| Formula | Symmetry | Functional | Remark | Average distance from the Ge site to its 4 nearest neighbors [Å] |
|---|---|---|---|---|
| Ge2SnO4 | C2/m | DFT-r2SCAN | - | 2.249 |
| MgGeS3 | C2/c | DFT-r2SCAN | - | 2.228 |
| SnAu4K4Ge | C2 | DFT-r2SCAN | - | 2.608 |
| magnesium orthogermanate | I-42d | DFT-PBEsol | doubtful | 1.767 |
| Ge2ZnO3 | P21/m | r²SCAN+rVV10 | - | 2.061 |
| GeCu3O4 | Pc | DFT-PBEsol | - | 1.793 |